Q: What does HSE06 hybrid DFT give for CaZnO2 in P4/mmm?
A: The calculated band gap is 2.37 eV.

Q: What does the study of a defect (r2SCAN+rVV10, against HSE06's band edges) give for In on the Mg site (InMg) in B3 MgTe?
A: The defect's formation energy in mid-gap, under the growth that favours it is 0.35 eV.

Q: What does r2SCAN meta-GGA give for Ti₃ZnB₄ in Pmmm?
A: The density is 5.17 g/cm³, the energy above competing phases is 14 meV/atom, the cohesive energy is 5.93 eV/atom and the states at Fermi level is 0.18 per eV per atom.

Q: What does HSE06 hybrid DFT give for AgMgGaSe$_3$ in C222$_1$ (carriers: holes)?
A: The hole mass in HSE06, in the lightest direction is 1.06 mₑ, the hole mass in HSE06, in the heaviest direction is 1.26 mₑ, the assured density-of-states mass of the holes in HSE06 is 0.94 mₑ, the complexity factor of the holes in HSE06 is 1.0, the assured complexity factor of the holes in HSE06 is 0.8 and the least vertical distance from the holes' band to the next, near its edge, in HSE06 is 0.10 eV.

Q: What does r2SCAN+rVV10 give for P$_4$N$_3$Cl$_{11}$ in R3?
A: The density is 2.01 g/cm³, the energy above competing phases is 18 meV/atom and the cohesive energy is 3.15 eV/atom.

Q: What does r2SCAN+rVV10 give for Ta$_3$Ru$_5$B$_2$ in P4/mbm?
A: The shear modulus is 178 GPa and the Young's modulus is 448 GPa.

Q: What does r2SCAN meta-GGA give for MnRu$_4$Ga$_3$ in I4/mmm?
A: The volume is 13.4 Å³/atom.

Task: estimate the r2SCAN meta-GGA result for Ti$_7$Nb$_8$FeC$_{16}$ in P$\bar{1}$ (ISPIN = 1).
Answer: density 6.49 g/cm³, cohesive energy 7.28 eV/atom and states at Fermi level 0.282 per eV per atom

Task: estimate the r2SCAN, against HSE06's band edges result for interstitial Cu in LaNb7O12 in P21/c.
Answer: defect's donor level, below the conduction-band bottom 0.21 eV, defect's acceptor level, above the valence-band top 1.00 eV and defect's deepest level, from the nearer band edge 0.21 eV

Task: estimate the a search for surface states (r2SCAN+rVV10) result for ordered Ge$_{0.75}$Si$_{0.25}$Te in Pmn2$_1$ (remark: may differ on a face or cut of like energy; a narrow gap among heavy atoms, without spin-orbit coupling).
Answer: calculated reach of empty surface states into the gap 0.00 eV, calculated reach of filled surface states into the gap 0.00 eV and calculated part of the gap that surface states fill 0.00 eV

Q: What does r2SCAN meta-GGA give for ZrRhCu2 in I4/mmm?
A: The formation energy is -0.44 eV/atom.

Task: estimate the HSE06 hybrid DFT result for ordered Sn$_{0.5}$Ge$_{0.5}$O$_2$ in I4$_1$md.
Answer: net magnetic moment 0.00 μB/atom